Simulation summary

ReAg₆₃Al₈ [I4/mmm, no. 139] was studied in r2SCAN, where its bulk modulus K equals 107 GPa.
Within HSE06, CaGeN2 [Pca21] is found to have a computed smallest direct gap of 3.89 eV, a computed fundamental gap including spin–orbit effects of 3.88 eV, a D_calc of 4.33 g/cm3 and a decomposition energy ΔEd (compound minus competing phases) of -137 meV/atom.